Calculated properties

NaPb (P4/mmm, #123) by PBE+SOC -> mean density of states in a window of roughly ±0.2 eV centred on E_F 0.475 states/eV per atom, mean Fermi speed 8.348 10⁵ m/s
fluorite-type CoSi2 (Fm-3m), (110) surface, 5.6 Å film by LDA -> mean density of states in a window of roughly ±0.2 eV centred on E_F 0.486 states/eV per atom
Cr₃B₄ (Immm, #71) by PBE -> mean density of states in a window of roughly ±0.2 eV centred on E_F 0.669 states/eV per atom
TiSi, (010) slab, with a thickness of about 9 Å by PBE -> mean density of states in a window of roughly ±0.2 eV centred on E_F 0.599 states/eV per atom
MoPt₂, (001) slab, with a thickness of about 12 Å by SCAN -> mean density of states in a window of roughly ±0.2 eV centred on E_F 0.772 states/eV per atom
AlSb, (100) film, about 14 Å thick by LDA (remark: doubtful) -> mean density of states in a window of roughly ±0.2 eV centred on E_F 0.401 states/eV per atom
SrNi₂As₂, (101) slab, thickness t ≈ 8 Å (ordered-cell indices) by PBEsol -> mean density of states in a window of roughly ±0.2 eV centred on E_F 0.591 states/eV per atom
Ti₂CN (010) surface (Pmmn, #59), film 4.2 angstroms in thickness by PBEsol -> mean density of states in a window of roughly ±0.2 eV centred on E_F 0.399 states/eV per atom
Al₃Ag (111) surface (Pm-3m, #221), film 18.8 angstroms in thickness by RPBE (remark: doubtful) -> mean density of states in a window of roughly ±0.2 eV centred on E_F 0.401 states/eV per atom
SrCu₂Sb₂ (100) surface (P4/nmm, #129), film 9.0 angstroms in thickness by PBE -> mean density of states in a window of roughly ±0.2 eV centred on E_F 0.394 states/eV per atom
TiMo₂ (Fmmm, #69) by PBEsol -> mean density of states in a window of roughly ±0.2 eV centred on E_F 1.035 states/eV per atom, mean Fermi speed 4.672 10⁵ m/s
PdPt, (101) slab, t_film ≈ 11 Å, surface ∥ parent {111}_cubic, outermost Pd → Au by PBE (remark: doubtful) -> mean density of states in a window of roughly ±0.2 eV centred on E_F 1.605 states/eV per atom
NbS₂ (100) surface (P4₂/mnm, #136), film 12.0 angstroms in thickness by PBEsol -> mean density of states in a window of roughly ±0.2 eV centred on E_F 0.729 states/eV per atom
PdNiSi (10-10) surface (P-62m, #189), film 10.6 angstroms in thickness by PBE -> mean density of states in a window of roughly ±0.2 eV centred on E_F 0.344 states/eV per atom
Nb₂C, (10-10) slab, with a thickness of about 8 Å by RPBE -> mean density of states in a window of roughly ±0.2 eV centred on E_F 0.858 states/eV per atom
RhPd, (110) slab, t_film ≈ 8 Å, surface ∥ parent {100}_cubic, outermost Pd → Pt by PBEsol -> mean density of states in a window of roughly ±0.2 eV centred on E_F 1.948 states/eV per atom
rock-salt YSb (Fm-3m), (001) surface, 15.5 Å film by PBE -> mean density of states in a window of roughly ±0.2 eV centred on E_F 0.121 states/eV per atom
CoNiSi2 (Pmc21) by LDA -> mean density of states in a window of roughly ±0.2 eV centred on E_F 0.344 states/eV per atom
Heusler LuCu₂In (110) surface, film 9.3 angstroms in thickness by PBE -> mean density of states in a window of roughly ±0.2 eV centred on E_F 0.522 states/eV per atom
BaSi (001) surface (Cmcm, #63), film 6.1 angstroms in thickness by PBE+D3(BJ) -> mean density of states in a window of roughly ±0.2 eV centred on E_F 1.093 states/eV per atom
ordered W₀.₅Mo₀.₅Si₂ (110) surface (Cmme, #67), film 7.8 angstroms in thickness by LDA -> mean density of states in a window of roughly ±0.2 eV centred on E_F 0.415 states/eV per atom
Ta₃GeSi₅ (001) surface (C2, #5), film 19.8 angstroms in thickness by WC -> mean density of states in a window of roughly ±0.2 eV centred on E_F 0.536 states/eV per atom
TaNbAl6 (C2/m), (010) surface, 9.6 Å film by optB88-vdW -> mean density of states in a window of roughly ±0.2 eV centred on E_F 0.445 states/eV per atom
FeB-type HfSi (001) surface, film 7.9 angstroms in thickness by revPBE -> mean density of states in a window of roughly ±0.2 eV centred on E_F 0.748 states/eV per atom
W₂CoNi (Pmmm, #47) by PBE -> mean density of states in a window of roughly ±0.2 eV centred on E_F 0.735 states/eV per atom, mean Fermi speed 3.735 10⁵ m/s
GaAl₅ (100) surface (C2/m, #12), film 12.1 angstroms in thickness by PBEsol (remark: doubtful: the k-mesh, or the interpolation on it, may be too coarse) -> mean density of states in a window of roughly ±0.2 eV centred on E_F 0.400 states/eV per atom
TiWGa₆ (C2/m, #12) by r2SCAN -> mean density of states in a window of roughly ±0.2 eV centred on E_F 0.219 states/eV per atom
ordered Zr₀.₂₅Ti₀.₇₅N (C2/m, #12) by PBEsol -> mean density of states in a window of roughly ±0.2 eV centred on E_F 0.400 states/eV per atom
Li2MgAg4Zn (R-3m), (10-10) surface, 3.9 Å film by PBE -> mean density of states in a window of roughly ±0.2 eV centred on E_F 0.344 states/eV per atom
LiFeAs (100) surface (P4/nmm, #129), film 5.6 angstroms in thickness by PBEsol (remark: doubtful) -> mean density of states in a window of roughly ±0.2 eV centred on E_F 1.089 states/eV per atom
CoTi (110) surface (Pm-3m, #221), film 6.2 angstroms in thickness by LDA (remark: doubtful) -> mean density of states in a window of roughly ±0.2 eV centred on E_F 0.760 states/eV per atom
MoP₂ (100) surface (C2/m, #12), film 3.7 angstroms in thickness by PBEsol -> mean density of states in a window of roughly ±0.2 eV centred on E_F 0.566 states/eV per atom